DFT results

Task: estimate the r²SCAN+rVV10 result for a Cl atom (bonded to 3 W of the surface; one of 2 alike) of the adsorbed product of the step MoCl4* → MoCl3* + Cl* (earlier: MoCl5 dissociates at its bond to Cl) on bare W(110) slab (surface coverage 0.88 nm⁻²) (remark: the product may have lower forms).
Answer: shortest adsorbate–surface Cl–W distance 2.49 Å, max. Cl-W bond length (adsorbate-substrate) 2.60 Å and vertical distance above the highest heavy atom of the adsorbate-free surface 1.9 Å